Compound; Space group; System; Method; Remark; Result
Zr2NbIr; Ama2; on the lattice of Ta2NbIr; HSE06; -; density of states N(E) averaged over approximately E_F ± 0.2 eV 0.722 states/eV per atom
Ag2YSr; P4/mmm, tetragonal; at the lattice parameters of SrCaAg2; r²SCAN; doubtful: the average over energy may be far from the value at the Fermi level itself, and can even change the other way; density of states N(E) averaged over approximately E_F ± 0.2 eV 0.828 states/eV per atom
ZnPt6Mg; Fm-3m, cubic; -; PBEsol; doubtful; density of states N(E) averaged over approximately E_F ± 0.2 eV 0.884 states/eV per atom
NiK2Sr2O2S2; I4/mmm, tetragonal; at the lattice parameters of Sr2K2NiO2Se2; r2SCAN+rVV10; -; "density of states N(E) averaged over approximately E_F ± 0.2 eV 0.152 states/eV per atom; spin polarization near E_F -71.86 %; maximum atom-resolved spin moment 1.636 μB"
Nb3VP4; P3m1; on the lattice of Hf3VP4; HISS; -; density of states N(E) averaged over approximately E_F ± 0.2 eV 0.410 states/eV per atom
TaNbCr4; F-43m; -; MS-B86bl; -; density of states N(E) averaged over approximately E_F ± 0.2 eV 0.990 states/eV per atom
YMg2Sr; P4/mmm, tetragonal; -; HSEsol; -; "density of states N(E) averaged over approximately E_F ± 0.2 eV 0.860 states/eV per atom; average v_F 3.779 10⁵ m/s"
WNbSSe3; P3m1, trigonal; under biaxial strain of -0.8% in the (0001) plane; HSE06+D3(BJ); -; "density of states N(E) averaged over approximately E_F ± 0.2 eV 0.368 states/eV per atom; E(ε) − E(0) 2.022 meV per atom; average of the two in-plane principal stresses (tension taken as positive) -2.092 GPa"
InZnY2; Fm-3m, cubic; under biaxial strain of +0.5% in the (110) plane; vdW-DF-cx; -; "density of states N(E) averaged over approximately E_F ± 0.2 eV 0.748 states/eV per atom; average v_F 3.164 10⁵ m/s"
RhNbBaAs2; I-4m2, tetragonal; -; rSCAN; -; density of states N(E) averaged over approximately E_F ± 0.2 eV 0.752 states/eV per atom
PtRh; I41/amd, tetragonal; -; r2SCAN+SOC; -; density of states N(E) averaged over approximately E_F ± 0.2 eV 1.608 states/eV per atom
Al6NbZr; C2/m, monoclinic; -; TM; -; density of states N(E) averaged over approximately E_F ± 0.2 eV 0.286 states/eV per atom
Heusler InNi2Mg; Fm-3m, cubic; -; TPSS; -; "density of states N(E) averaged over approximately E_F ± 0.2 eV 0.602 states/eV per atom; average v_F 5.676 10⁵ m/s"
CoV3Hf2; R-3m, rhombohedral; uniaxial [11-20] strain of +2%, laterally clamped; HSE06; -; "density of states N(E) averaged over approximately E_F ± 0.2 eV 0.295 states/eV per atom; E(ε) − E(0) 4.913 meV per atom; uniaxial stress σ (positive in tension) 5.074 GPa"
SnGeC6; P3m1, trigonal; -; MS1; -; density of states N(E) averaged over approximately E_F ± 0.2 eV 0.148 states/eV per atom
Zn3Pd2; R-3m, rhombohedral; -; WC; -; density of states N(E) averaged over approximately E_F ± 0.2 eV 0.196 states/eV per atom
NbSi4C5; I-4m2, tetragonal; -; r²SCAN; -; "density of states N(E) averaged over approximately E_F ± 0.2 eV 0.319 states/eV per atom; isotropic shear modulus μ (Hill approximation) 120.1 GPa; Hill Young's modulus E_H 303.7 GPa; elastic tensor component C11 448.7 GPa; elastic tensor component C12 39.75 GPa; elastic tensor component C13 147.9 GPa"
Ru2W3Ta; Cmmm, orthorhombic; -; r²SCAN; -; "density of states N(E) averaged over approximately E_F ± 0.2 eV 0.973 states/eV per atom; direction-averaged ω_p 5.888 eV; mean ρ_0 × λ over crystal directions 7.346 10⁻¹⁶ Ω m²"
Zr3S4Te2; P-3m1, trigonal; -; r2SCAN+rVV10; -; "density of states N(E) averaged over approximately E_F ± 0.2 eV 0.208 states/eV per atom; isotropic shear modulus μ (Hill approximation) 21.20 GPa; Hill Young's modulus E_H 52.12 GPa; elastic tensor component C11 107.2 GPa; elastic tensor component C12 22.95 GPa; elastic tensor component C13 9.35 GPa"
CuCoHf2Ge2; P3m1, trigonal; -; LDA; -; density of states N(E) averaged over approximately E_F ± 0.2 eV 0.247 states/eV per atom
PdTa8; I4/mmm, tetragonal; pressurized to 3 GPa; r²SCAN; -; density of states N(E) averaged over approximately E_F ± 0.2 eV 0.704 states/eV per atom
TaTiGe; P-62m; on the lattice of ZrTiGe; TM; doubtful: the average over energy may be far from the value at the Fermi level itself, and can even change the other way; density of states N(E) averaged over approximately E_F ± 0.2 eV 0.813 states/eV per atom
SnHgSr; P63mc, hexagonal; uniaxial [0001] strain of +2%, laterally clamped; BEEF-vdW; -; "density of states N(E) averaged over approximately E_F ± 0.2 eV 0.217 states/eV per atom; E(ε) − E(0) 1.090 meV per atom; uniaxial stress σ (positive in tension) 0.580 GPa"
Hf2TiCN; R3m; -; HSE06; -; density of states N(E) averaged over approximately E_F ± 0.2 eV 0.446 states/eV per atom
Zr3Sc; Pmm2, orthorhombic; at the lattice parameters of YZr3; PBEsol; doubtful: the average over energy may be far from the value at the Fermi level itself, and can even change the other way; "density of states N(E) averaged over approximately E_F ± 0.2 eV 1.007 states/eV per atom; average v_F 2.349 10⁵ m/s"
Cu2Pt3; R-3m, rhombohedral; -; optB86b-vdW; -; density of states N(E) averaged over approximately E_F ± 0.2 eV 0.858 states/eV per atom
TiAlC2; P-6m2; -; PBEsol+SOC; -; density of states N(E) averaged over approximately E_F ± 0.2 eV 0.595 states/eV per atom
Co2TaB2; I4/mmm, tetragonal; -; r²SCAN; -; density of states N(E) averaged over approximately E_F ± 0.2 eV 0.496 states/eV per atom
ZnPt2Ni; P4/mmm, tetragonal; -; LDA; -; "density of states N(E) averaged over approximately E_F ± 0.2 eV 1.060 states/eV per atom; average v_F 3.322 10⁵ m/s; maximum atom-resolved spin moment 0.000 μB"
Ir2Nb; I4/mmm, tetragonal; -; HSEsol; -; "density of states N(E) averaged over approximately E_F ± 0.2 eV 1.100 states/eV per atom; average v_F 3.679 10⁵ m/s"
ZnPd2Sc2; Immm, orthorhombic; at the lattice parameters of Sc2Ni2Zn; r2SCAN+rVV10; -; density of states N(E) averaged over approximately E_F ± 0.2 eV 0.570 states/eV per atom
GeSe2 (germanium(IV) selenide); P63mc, hexagonal; under biaxial strain of -1.5% in the (0001) plane; rVV10; -; "density of states N(E) averaged over approximately E_F ± 0.2 eV 0.393 states/eV per atom; E(ε) − E(0) 2.917 meV per atom; average of the two in-plane principal stresses (tension taken as positive) -1.170 GPa"